First-principles data

Crystal  System  Functional  Remark  Result
SiO₂-on-silicon system with (110) substrate orientation  Si atom (bonded to 1 F at 1.57 Å and 3 O at 1.58 to 1.61 Å; bonded to the added F; 4.3 Å into the amorphous SiO2 from the interface) at a Si dangling bond (backed by three O) with added F (charge 0; 4.6 Å into the amorphous SiO2 from the interface) in a stack  r²SCAN ΔSCF on HSE06 geometries  atoms' shifts narrowly missed their lab check; one small model of the interface; the frozen core made Si's shifts 12% too large in test molecules  EB(Si 2p, with defect) − EB(Si 2p, same atom without defect) 0.91 eV
SiO₂/4H-SiC(1-100) stack  Si atom (bonded to 2 O at 1.66 to 1.73 Å and 1 C at 1.99 Å; 2.7 Å from the defect's centre; 1.4 Å into the amorphous SiO2 from the interface) at interstitial C (charge -1; spin moment 1 μB; 0.9 Å into the 4H-SiC from the interface) in a stack  r²SCAN ΔSCF on HSE06 geometries  atoms' shifts narrowly missed their lab check; one small model of the interface; the mean of any spin-split line; includes a wider rearrangement of the stack; atoms move off their sites; the frozen core made Si's shifts 12% too large in test molecules; includes this model's interface dipole  Si 2p BE shift (reference: mean peak position inside defect-free 4H-SiC) -1.44 eV